DFT results

## interstitial C in a TiN(001)/m-HfO2(010)/TiN(001) stack with an excess of 7.5 O per nm², 0.7 Å from the electrode's outer plane at interface 1, 9.4×10¹³ per cm²
HSE06 results
remark: one site in one model
change in the electrode's Bader electron count caused by the defect: 0.77
net Bader charge of the C atom: 0.92 e